Calculated properties

compound  symmetry  method  remark  computed band gap [eV]
Pb₃CdSn₂Se₆  Amm2  hybrid DFT (HSE06)  doubtful  0.58
Bi₄As₂S₃  P3̄m1  TM  -  0.60